Computed values

Calculations on A-site-ordered spinel Cr₄InCuS₈ with PBE yield a magnetic moment per atom of 0.86 μB/atom.